Computed values

orthorhombic barium nickel arsenide (Ba$_2$NiAs$_2$) in Ibam, #72; r2SCAN; volume: 29.1 Å3/atom
Sr2Co3O8 in P-1, element: Li; the filling of voids (a learned potential's choice of filling); number of Li atoms inserted per formula unit: 1
monoclinic USi$_2$B$_2$ in C2/m, #12; r2SCAN; ΔE$_f$: -0.25 eV atom⁻¹
hexagonal Sr-Ag-Sn compound SrAgSn in P$\bar{6}$m2, #187; r2SCAN; volume: 27.7 Å3/atom